[PBE0-D3(BJ)//ωB97X-D3(BJ)] gaseous BCl2(OEt), name: dichloro(ethoxy)borane (remark: not checked against measurements): vertical IP = 10.93 eV, adiabatic ionisation potential (AIP) = 10.37 eV